Computed values

With r2SCAN+rVV10, we obtain for the (0001) surface of Ge3N4 (P31c) a surface energy of 2.30 J/m2. With r2SCAN+rVV10, we obtain for a (111) slab of GeAsTe2 (P4/mmm) a surface energy of 0.24 J/m2. With r2SCAN, we obtain for a (211) slab of GaNiNd (Pnma) (no spin) a surface energy of 1.19 J/m2. With r2SCAN+rVV10, we obtain for a (001) slab of OsHg7Cu16Si8Te24S8 (Cm) a surface energy of 0.45 J/m2. With r2SCAN+U, we obtain for a (213) slab of scheelite-type MoEuO4 a surface energy of 0.74 J/m2. Calculations on the (110) surface of Y3MgO (Pm-3m) with r2SCAN+rVV10 yield a surface energy of 1.45 J/m2. With r2SCAN, we obtain for the (10-11) surface of BaRu2O6 (P-31m) a surface energy of 0.75 J/m2. With r2SCAN, we obtain for a (110) slab of RuLaSi3 (I4mm) a surface energy of 1.36 J/m2.